Computed values

compound	system	method	remark	work of separation (at the weakest cut) [J/m²]
the fcc Cu(111) / 28.6 O atoms per nm² / fcc Cu(111) junction	listed from the bottom up, close-packed rows parallel, the two leads twinned	r²SCAN	this method missed its lab check; an idealized interface; the parted faces rebuild; a lower structure may exist	1.22